At the r2SCAN+rVV10//rev-vdW-DF2 level, the decomposition of chemisorbed or physisorbed CH2CHC to surface-bound CHCHC and H on N/Ti-terminated TiN(100) (remark: the same calculation in rev-vdW-DF2 missed its lab check) shows an activation energy from the adsorbed reactant of 1.32 eV.
According to DFT-r2SCAN, an In atom (bonded to 6 O; to 5 O without the defect; 3.63 Å from the defect) at an O vacancy (charge 0; the missing O was bonded to 1 In, 2 Ga and 1 Zn; nearest metals Ga at 1.7 Å, Zn at 1.8 Å, In at 2.4 Å, Ga at 2.5 Å and Ga at 3.4 Å) in amorphous InGaZnO4 with a low mass density of 5.53 g cm⁻³ (remark: such values missed their lab check, which had only other elements; a learned potential made the glass) has a ¹¹⁵In NMR quadrupolar coupling parameter C_Q of 192 MHz and an electric-field-gradient (EFG) asymmetry η of 0.73.
At the LAK on r2SCAN geometries level, an H atom (neighbours In at 2.19 Å (which has 5 O); nearest O at 2.55 and 2.68 Å; H at 0.787 Å) at an O vacancy holding two H (charge +1; as H2; the missing O was bonded to 2 In and 2 Zn; nearest metals In at 2.1 Å, Zn at 2.3 Å, In at 2.6 Å, Zn at 3.0 Å and Ga at 3.4 Å) in amorphous 1:1:2 indium-gallium-zinc oxide (remark: not checked against measurements; a learned potential made the glass; it may ionize in a larger cell; this form is never the stable one in HSE06) shows an A_iso(¹H) of -26.5 MHz, an A_min(¹H) (hyperfine principal value of smallest magnitude) of 1.5 MHz, a ¹H hyperfine interaction along the principal axis of second-strongest coupling of -39.7 MHz and a ¹H HFCC (largest-magnitude principal component) of -41.2 MHz.
According to DFT-r2SCAN, C on O's site next to F on O's site in HfZrO4 (Pc) (polar orthorhombic phase, Hf and Zr in alternate (001) planes, charge -3, on the O site with 2 Hf at 2.12 to 2.24 Å and 2 Zr at 2.15 to 2.26 Å and the O site with 2 Hf at 2.04 to 2.13 Å and 1 Zr at 2.17 Å, atom: F with 2 Hf at 2.13 to 2.43 Å, 1 Zr at 2.14 Å and 6 O at 2.41 to 2.73 Å, part of the defect) has a net Bader charge on F in the ground state of -0.80 e.
According to CCSD(T)//ωB97X-D3(BJ), the gas-phase dissociation TaCl(NMe2) → Ta(NMe2) + Cl (remark: not checked against measurements; a ground state's spin is unsure) has a 0 K bond dissociation energy of 5.01 eV.
At the ωB97M-V//ωB97X-D3(BJ) level, the gas-phase dissociation IrO2I⁺ → IrOI⁺ + O (remark: not checked against measurements; a ground state's spin is unsure; spin-contaminated) shows an energy of dissociation at 0 K of 4.51 eV.
According to PBE0-D3(BJ)/SMD//B3LYP-D4, H2O2-mediated Ga–O bond scission in the Ga2O3 model cluster Ga(OH)2(H2O)-OGa(OH)2(H2O) in water without cleavage of the etchant's O–O bond (3 additional explicit H₂O, etchant at 1 mol L⁻¹, path starting with binding of the new group at the metal center) (remark: this method missed its lab check; includes the metal's uptake of water; the metal may hold too few waters; forms with a further bridge, which can be much lower, were left out) has a ΔG_RC relative to isolated reactants (T = 25 °C) of -10.3 kJ/mol, a ΔG of the first intermediate (bond unbroken, new non-aqua ligand on the metal) vs. separated reactants at 25 °C of 9.2 kJ/mol, a G_rel of intermediate 2 after coordination of a new non-water ligand to the metal and before bond cleavage (25 °C, reference: separated reactants) of -6.7 kJ/mol, a free energy of the third transition state (Ga-O bond breaking) with respect to the isolated reactants at 25 °C of 31.0 kJ/mol and a G(product complex) − G(separated reactants) at 25 °C of 8.4 kJ/mol.
According to DFT-r2SCAN, a regular O atom near the interface of amorphous Al2O3 on amorphous In3GaZn2O8 (3.2 Å into the amorphous Al2O3 from interface 1, total charge +1, reaction: O-H → H on another O, sought towards the channel's middle) (remark: one path at one site in one model; only H's modes are counted; not checked against measurements) has a zero-point energy correction to the forward activation energy, with hydrogen of -0.149 eV, a zero-point correction to the forward migration or reaction barrier for ²H of -0.105 eV, a ZPE correction to the reverse activation energy (H) of -0.145 eV, a zero-point energy correction to the reverse barrier for deuterium of -0.103 eV, a ZPE correction to ΔE_rxn with ordinary hydrogen (protium) of -0.003 eV and a reaction-energy shift from zero-point motion for ²H of -0.002 eV.
According to r2SCAN+rVV10, the reaction Hf(NMe2)4 → Hf(NMe2)3* + NMe2* (Hf(NMe2)4 = tetrakis(dimethylamido)hafnium) at a full inhibitor layer of 2,2,6,6-tetramethyl-3,5-heptanedione (enol) (bound by Hthd → C11H19O2* + ½ H2; 1.3 per nm²) on bare Cu(111) (1.48 nm² cell) (remark: not checked against measurements; the inhibitors move aside, over an unknown barrier) has a reaction energy before product desorption, relative to the separated reactants of 0.33 eV.
According to r2SCAN on HSE06 geometries, a nearest-neighbor O(C)–Vac(C) pair in diamond (carbon) (charge state 0, S = 1, approximately C_3v symmetry) has a summed spin population Σρ(C) of 1.99 electrons and a summed spin population Σρ(O) of 0.01 electrons.
According to DFT-PBEsol, the band of the scissor of PH2 bonded to Si (one mode per cell) at the reacting site after the step PH3(g) → PH2* + H* (at an adatom and the nearest rest atom (bare Si and bare Si)) on clean Si(111)-2×2 with adatoms (1.5 nm² cell) (remark: not checked against measurements; the product may have lower forms; rough, from few k-points) has an integrated IR absorption intensity per cell, summed over both in-plane polarisations of 34 km/mol.
According to rev-vdW-DF2//r2SCAN+rVV10, the reaction [C11H19O2]* + Ru(tmm)(CO)3 → [C11H19O2]Ru(tmm)(CO)2* + CO (Ru(tmm)(CO)3 = tricarbonyl(trimethylenemethane)ruthenium) at a full inhibitor layer of 2,2,6,6-tetramethyl-3,5-heptanedione (enol) (bound by Hthd + OH* → C11H19O2* + H2O; 1.4 per nm²) on amorphous SiO2 with 4.1 OH per nm² (1.45 nm² cell) (remark: not checked against measurements; an unconfirmed saddle; one patch of a glass that a learned potential made; the reference layer relaxed to a lower form; the slab has a lower form) has an E_TS relative to the separated reactants of 1.97 eV and a ΔE‡ (from the adsorbed state) of 2.47 eV.